Computed values

compound; symmetry; functional; mass per unit volume [g/cc]; energy relative to the most stable decomposition products [meV atom⁻¹]; cohesive energy [eV/atom]
NaAlS2; P43212; r2SCAN; 2.13; 23; 4.04